Q: What does PBE0-D3(BJ) give for the gas-phase reaction TiF4(PMe3) → TiF4 + PMe3?
A: The Ti-P distance to the leaving ligand in the reactant is 2.698 Å, the total Wiberg-Mayer bond order to the leaving ligand is 0.37, the relaxed force constant of the bond that breaks is 60 N/m, the Bader charge on the leaving ligand in the reactant is 0.18 e and the electronic dissociation energy to unrelaxed fragments is 116 kJ/mol.

Task: estimate the PBE0-D3(BJ) result for the gas-phase reaction Ti(OMe)4(PMe3) → Ti(OMe)4 + PMe3.
Answer: Ti-P distance to the leaving ligand in the reactant 2.760 Å, total Wiberg-Mayer bond order to the leaving ligand 0.28, relaxed force constant of the bond that breaks 40 N/m, Bader charge on the leaving ligand in the reactant 0.11 e and electronic dissociation energy to unrelaxed fragments 77 kJ/mol

Task: estimate the PBE0-D3(BJ) result for the gas-phase reaction Ti(NMe2)4(PH3) → Ti(NMe2)4 + PH3 (remark: a ligand is only loosely held).
Answer: Ti-P distance to the leaving ligand in the reactant 3.994 Å, total Wiberg-Mayer bond order to the leaving ligand 0.00, Bader charge on the leaving ligand in the reactant 0.00 e and electronic dissociation energy to unrelaxed fragments 22 kJ/mol